Computed values

At the r²SCAN+rVV10 level, aniline adsorbed on bare tetragonal W2N(001), of the β-Mo2N type (1.46 nm² surface unit cell) (remark: the slab has a lower form) shows a d_min(C_molecule–W_surface) of 2.22 Å, a maximum C–C bond elongation in the adsorbed molecule relative to the free molecule of 9 % and a net Bader charge of the adsorbed molecule of -0.98 e.